At the r2SCAN+rVV10 level, a neutral Te interstitial in MoTaTe4 (space group P-6m2) (24-atom cell, from the pure elements) (remark: doubtful: it includes the strain energy of another functional's geometry) shows a formation energy of 3.1 eV.